Simulation summary

At the HSE06 level, tetragonal barium hydride chloride (BaHCl) (P4/nmm, #129) shows a calculated band gap of 4.61 eV.

According to PBEsol, the (11-20) facet of rhombohedral TiMoC2 (R-3m, #166) (thickness t = 7.6 Å) has a work function of 4.12 eV.

According to PBEsol, Sb substituting for Te (next to 1 Cd and 3 Zn) in Cd3ZnSeTe3 (R3m) (1 in 12) (remark: doubtful) has a net spin moment of the cell of 0.331 μB and a largest spin moment on one atom of 0.039 μB.

At the PBE+D3(BJ) level, a nanosheet of tetragonal CuSnO2 (P4mm, #99) (2-layer-thick film) (remark: doubtful: the k-mesh, or the interpolation on it, may be too coarse) shows a cleavage energy of 0.45 J/m2.

At the PET-OMat-S (machine-learned potential) level, monoclinic Fe3NiAu4 (P2/m, #10) shows a bulk modulus of 140 GPa.

At the MACE-MPA-0 (machine-learned potential) level, the (100) facet of anatase-type zirconia (I4_1/amd, #141) (thickness t = 8.1 Å) shows a surface energy of 0.76 J/m2. In experiments on ZrO2 (monoclinic, P21/c), the mean surface energy is 3.4 J/m² (surface enthalpy, anhydrous surface, averaged over facets, calorimetry on nanoparticles).

At the PBE level, a neutral Pd vacancy in CdI2-type palladium ditelluride (27-site supercell) shows a density of states within about 0.4 eV of the Fermi level of 0.468 states/eV per atom.

According to PBEsol, MgCdCr4Se8 (F-43m) has a volume of 21.6 Å³/atom.

At the PBE level, a nanosheet of carbon (C) shows a lattice constant a of 2.468 Å, a mean distance to the nearest neighbour of 1.425 Å, a height between the outermost atoms of 0.000 Å and a mean distance from C to its 3 nearest neighbours of 1.425 Å.

At the GLLB-SC level, monoclinic MoTeSe (C2/m, #12) shows a calculated band gap of 1.29 eV.

According to LDA, I substituting for S in a sheet of MoS2 (7.14% I) (remark: doubtful: the moment doesn't fit the electron count, so bands are partly filled on this k-mesh) has a net spin moment of the cell of 0.850 μB and a largest spin moment on one atom of 0.166 μB.

At the PBE level, the (10-10) facet of rhombohedral ordered Mg0.5Zn0.5O (R-3m, #166) (thickness t = 4.3 Å) shows an electron affinity of 3.18 eV.

According to r2SCAN+rVV10, V2Mo8Ge3Si3 (C2) has a density of states within about 0.4 eV of the Fermi level of 0.589 states/eV per atom.

According to r2SCAN, orthorhombic Ag4SeSO8 (F222, #22) has a mean distance from Se to its 4 nearest neighbours of 1.664 Å.

According to WC, monoclinic Mg2Sn3Ge3O8 (Pm, #6) has a volume of 14.5 Å³/atom.

At the r2SCAN level, a neutral Te vacancy (next to 2 Mg and 2 Zn) in MgZn2Te3 (Imm2) (30-atom cell) shows a mean outward shift of the defect site's first shell of neighbours of -0.301 Å and a largest shift of a host atom of 0.991 Å.